r²SCAN + T-matrix and Boltzmann transport predicts that the point defect Cu_C in 3C-silicon carbide (q = +2, 1 unpaired spin, defect density 1e20 cm⁻³, without phonon-carrier scattering) (remark: this method missed its lab check on dopants that give free carriers; the defect's scattering is probably a little low; leaves out scattering by the defect's spin or reorientation; may not be converged in the phonon mesh; rough, as its electronic state depends on the k-points) has a κph at 300 K for a 20 nm phonon-boundary scattering length of 26.6 W/(m K), a κph at 300 K for a 100 nm phonon-boundary scattering length of 50.9 W/(m K) and a κph at 300 K for a 1000 nm phonon-boundary scattering length of 72.1 W/(m K). HSE06 (partly with r²SCAN force constants) + T-matrix and Boltzmann transport gives the point defect Fe_In in bixbyite indium(III) oxide [Ia-3] (S6 In site, charge state +1, 4 unpaired electrons, phonon scattering by free carriers neglected, 1e20 cm⁻³ defects) (remark: the same calculation in r2SCAN missed its lab check on dopants that give free carriers; leaves out scattering by the defect's spin or reorientation; the change in the bonds probably reaches beyond the atoms calculated) a lattice thermal conductivity κL at 300 K in the mass-only approximation for defect scattering of 12.5 W/(m K). r²SCAN + T-matrix and Boltzmann transport gives the point defect C_i in magnesium oxide (MgO) (q = +4, no scattering by free electrons or holes) (remark: this method missed its lab check on dopants that give free carriers; the defect's scattering is probably a little low) a κ_lat(300 K) at a defect concentration of 1×10¹⁷ cm⁻³ of 53.7 W/(m K), a lattice thermal conductivity at 300 K for a defect concentration of 1 × 10¹⁸ cm⁻³ of 53.3 W/(m K), a lattice thermal conductivity at 300 K for a defect concentration of 1 × 10¹⁹ cm⁻³ of 49.7 W/(m K), a phonon thermal conductivity at 300 K and a defect density of 1 × 10²⁰ cm⁻³ of 32.9 W/(m K) and a phonon heat conductivity for 1 × 10²¹ defects per cubic centimeter at 300 K of 13.4 W/(m K).